Calculated properties

With rev-vdW-DF2, we obtain for the reaction IrCp(CO)2* → IrCp(CO)* + CO* on Ir(111) precovered with 5.0 O per nm² (slab cell with a surface area of 1.61 nm²) an iridium-carbon distance in the activated complex (bond being broken) of 3.49 Å, an abs(ν_imag) at the TS, rigid slab of 192 cm-1, a Q_ads^TS (Bader, net) of -0.14 e and a ΔZPE‡ (forward) of -0.02 eV.